At the HSE06 on r2SCAN geometries level, an In atom (bonded to 5 O; 3.96 Å from the defect) at an O vacancy (charge +2; the missing O was bonded to 1 Ga and 2 Zn; nearest metals Zn at 2.2 Å, Ga at 2.3 Å, Zn at 2.5 Å, Zn at 3.1 Å and Ga at 3.7 Å) in a-InGaZnO<sub>4</sub> (low density, 5.53 g/cc) (remark: such values missed their lab check, which had only other elements; a learned potential made the glass) shows a ¹¹⁵In C_Q of -272 MHz.